Calculated properties

SbAs2P in R3m by r2SCAN+rVV10 -> density of states at the Fermi level with spin-orbit coupling 0.09 per eV per atom
K3La2AcS6 in C2/m by r2SCAN+rVV10 shifted to the HSE06 gap -> photon energy hν at the 1 per micron onset of direct absorption 3.79 eV, calculated absorption edge offset above Eg 0.21 eV, photon energy hν at the 10 per micron onset of direct absorption 3.91 eV, absorption coefficient at 589 nm from direct transitions 0.00 per μm, photovoltaic efficiency limit of a 0.5 μm film from direct optical transitions 0.3 %